Simulation summary

According to HSE, the (100) IrCuZnGa surface (#119) (t_film = 3.8 Å) (remark: doubtful: it includes the strain energy of another functional's geometry) has a surface energy of 1.28 J/m². According to HSE, the (101) TiNb4Ge3 surface (#140) (t_film = 11.2 Å) (remark: doubtful: it includes the strain energy of another functional's geometry) has a surface energy of 1.99 J/m².